Calculated properties

Formula	Case	Functional	Remark	Result
H diffusion along the Σ7 (21-30)[0001] symmetric tilt grain boundary in hcp Ru	-	r²SCAN	this method missed its lab check	Arrhenius activation energy for diffusion along [0001], including any point-defect formation term 0.13 eV; Arrhenius activation energy for diffusion along [4-510], including any point-defect formation term 0.96 eV; minimum activation energy over directions, referenced to bulk diffusion -0.39 eV; difference between grain-boundary and bulk activation energies plus segregation energy (lowest-barrier direction) -0.69 eV
Mg diffusion along the Σ3 (112)[1-10] symmetric tilt grain boundary in fcc Cu	-	RPBE	the same calculation in r2SCAN missed its lab check	Arrhenius activation energy for diffusion along [1-10], including any point-defect formation term 0.97 eV; Arrhenius activation energy for diffusion along [11-1], including any point-defect formation term 1.39 eV; minimum activation energy over directions, referenced to bulk diffusion -0.57 eV; difference between grain-boundary and bulk activation energies plus segregation energy (lowest-barrier direction) -0.85 eV
Al diffusion along the Σ17 (530)[001] symmetric tilt grain boundary in bcc Mo	-	r²SCAN	this method missed its lab check	Arrhenius activation energy for diffusion along [001], including any point-defect formation term 2.51 eV; Arrhenius activation energy for diffusion along [3-50], including any point-defect formation term 2.89 eV
Cu diffusion along the Σ5 (001) twist GB in fcc Rh	-	GGA-PBEsol	the same calculation in r2SCAN missed its lab check	Arrhenius activation energy for diffusion along [310], including any point-defect formation term 1.91 eV; Arrhenius activation energy for diffusion along [-130], including any point-defect formation term 1.91 eV
O diffusion in bulk Ir	-	RPBE+D4	the same calculation in r2SCAN missed its lab check	Arrhenius activation energy for diffusion, including any point-defect formation term 2.42 eV
Y interface diffusion at the Rh(111) ∥ α-quartz SiO<sub>2</sub>(0001) CSL interface (O-terminated)	matched at 13:4 surface cells, rotated by 13.9°, SiO2 strained by -1.5% and -1.5%	GGA-PBEsol	the same calculation in r2SCAN missed its lab check; an idealized interface	Arrhenius activation energy for diffusion along [-101], including any point-defect formation term 3.74 eV; Arrhenius activation energy for diffusion along [1-21], including any point-defect formation term 3.74 eV
interfacial diffusion of S at the Mo(110)/TiN(111) coincidence interface with Ti-terminated TiN	matched at 14:13 surface cells, rotated by 0.8°, TiN strained by 0.2% and -2.7%	GGA-PBEsol	the same calculation in r2SCAN missed its lab check; an idealized interface	Arrhenius activation energy for diffusion along [-111], including any point-defect formation term 2.48 eV; Arrhenius activation energy for diffusion along [1-12], including any point-defect formation term 2.48 eV; minimum activation energy over directions, referenced to bulk diffusion -0.64 eV; difference between grain-boundary and bulk activation energies plus segregation energy (lowest-barrier direction) -1.82 eV
B diffusion along the coincidence interface of Ru(0001) with Si-terminated 3C-SiC(111)	matched at 4:3 surface cells, rotated by 30°, SiC strained by 1.4% and 1.4%	r²SCAN	this method missed its lab check; an idealized interface	Arrhenius activation energy for diffusion along [2-1-10], including any point-defect formation term 2.15 eV; Arrhenius activation energy for diffusion along [01-10], including any point-defect formation term 2.15 eV; minimum activation energy over directions, referenced to bulk diffusion 0.40 eV; difference between grain-boundary and bulk activation energies plus segregation energy (lowest-barrier direction) -1.05 eV